Computed values

| Crystal | Functional | Remark | Result |
|---|---|---|---|
| interstitial molecular O2 in amorphous indium zinc oxide (In:Zn = 2:1) | HISS | a learned potential made the glass; not checked against measurements, and a related check on crystals missed | std. dev. of the (0/-1) CTL over sites bordering voids 0.30 eV |
| molecular O2 at an interstitial site in a-InGaZnO4 with a reduced density of 4.75 g/cm³ | HISS | a learned potential made the glass; not checked against measurements, and a related check on crystals missed | std. dev. of the (0/-2) CTL over sites bordering voids 0.17 eV; std. dev. of the (0/-1) CTL over sites bordering voids 0.27 eV; std. dev. of the (-1/-2) CTL over sites bordering voids 0.16 eV |
| an interstitial O2 molecule in amorphous Ga-Zn oxide (Ga:Zn = 1:1) | hybrid DFT (HSE06) | a learned potential made the glass; not checked against measurements, and a related check on crystals missed | std. dev. of the (0/-2) CTL over sites bordering voids 0.13 eV; std. dev. of the (0/-1) CTL over sites bordering voids 0.25 eV; std. dev. of the (-1/-2) CTL over sites bordering voids 0.30 eV |